formula  method  remark  Em of the Re–vacancy complex on Ru sites, ∥ [0001] [eV]  Em of the Re–vacancy complex on Ru sites, ∥ [45̄10] [eV]  Re interstitial(cy) migration barrier along [0001] [eV]
Re diffusion along the Σ7 (21-30)[0001] symmetric tilt grain boundary in hcp Ru  r2SCAN meta-GGA  this method missed its lab check  1.71  2.36  1.11